Simulation summary

| formula | symmetry | method | heat of formation [eV per atom] |
|---|---|---|---|
| AgNa3O2 | Ibam | r2SCAN | -1.16 |
| AgAuBa4O6 | Cmcm | r2SCAN | -2.09 |
| CaO4Zn3 | Cm | r2SCAN | -1.93 |
| Sr3Cu2O6 | I4/mmm | r2SCAN | -1.98 |